Simulation summary

At the r2SCAN+rVV10 level, AlMe3 adsorbed on bare Ge(100), with buckled dimers (p(2×2)) (coverage 0.78 per nm², intact) (remark: at best metastable, as a reacted form is lower in r2SCAN+rVV10) shows a shortest bond from adsorbate Al to surface Ge of 2.69 Å, a shortest bond from adsorbate C to surface Ge of 2.12 Å and a largest change in Al-C bond length on adsorption of 0.335 Å.